CdSiBi2 in I-42d, tetragonal by r²SCAN -> lattice constant a 6.577 Å, cell length c 12.44 Å, D_calc 6.891 g cm⁻³, average nearest-neighbor distance 2.751 Å, shortest Cd nearest-neighbour distance 2.900 Å, distance from cadmium to the furthest atom in its first coordination sphere 2.900 Å